DFT results

Within rev-vdW-DF2, the reaction CCH2CH2CCCHCHC* + O* → CCHCH2CCCHCHC* + OH* on Ru(0001) is found to have a stretched C-H bond length in the TS geometry (bond breaking) of 1.56 angstrom, a H-O bond length in the transition state (forming bond) of 1.16 angstrom, an absolute value of the transition-state imaginary frequency, frozen slab of 1233 cm⁻¹, a q_Bader(ads) at the TS of -2.17 e and a zero-point energy correction to the forward activation energy of -0.21 eV.